According to r2SCAN ΔSCF on r2SCAN+rVV10 geometries, an Al atom (bonded to 3 Cl, and to Ge of the surface) of intact adsorbed AlCl3 on clean Ge(100)-p(2×2) surface with asymmetric dimers (θ = 0.78 nm⁻²) (remark: not checked against measurements) has a shift in Al 2p3/2 core ionisation energy relative to aluminum attached to 3 Cl in AlCl<sub>3</sub> gas of -3.53 eV, an initial-state term of ΔE<sub>B</sub>(Al 2p3/2) relative to Al attached to 3 Cl in AlCl<sub>3</sub> gas of -1.10 eV and an electronic relaxation part of the aluminum 2p3/2 XPS shift, referenced to Al attached to 3 Cl in AlCl<sub>3</sub> vapour of -2.43 eV.